Calculated properties

Task: estimate the PBE result for LaScNb2O8 in No. 82 (ε_[001] = +1.5%, uniaxial).
Answer: calculated band gap 3.46 eV

Task: estimate the HSE06 result for HfGeTi2O8 in Pmm2 (-3% biaxial strain in the (001) plane).
Answer: calculated band gap 4.56 eV

Q: What does PBE give for TiPtSi4 in No. 22 (at 20 gigapascals)?
A: The calculated band gap is 0.00 eV.

Q: What does LDA give for FeCoNi in Imm2 (+3% biaxial strain in the (001) plane)?
A: The calculated band gap is 0.00 eV.

Q: What does GW (G0W0@PBE) give for Ga2GeSiO7 in No. 8?
A: The calculated band gap is 5.12 eV.

Task: estimate the PBE result for L11 CoPt (ε_[0001] = -1.5%, uniaxial).
Answer: calculated band gap 0.00 eV
In experiments on unstrained CoPt (P4/mmm), the band gap is 0 eV (metallic, no gap).

Task: estimate the GW (G0W0@LDA) result for NaCl-type thallium monobromide (ε_[001] = +1.2%, uniaxial).
Answer: calculated band gap 3.17 eV
When unstrained TlBr (CsCl type, Pm-3m) is measured, the band gap is 2.68 eV.

Q: What does r2SCAN give for In6PAs5 in No. 6?
A: The calculated band gap is 0.21 eV.

Q: What does SCAN give for TaVS5 in No. 6 (at 6 gigapascals)?
A: The calculated band gap is 0.00 eV.

Task: estimate the HSE06@PBE result for aluminum orthotantalate (AlTaO4) in No. 65.
Answer: calculated band gap 3.74 eV

Q: What does PBEsol give for NiGa2S2Se2 in No. 5?
A: The calculated band gap is 0.00 eV.

Q: What does LAK give for WSnSe4 in No. 187 (+2.4% equibiaxial strain in (0001), other strain components zero)?
A: The calculated band gap is 0.00 eV.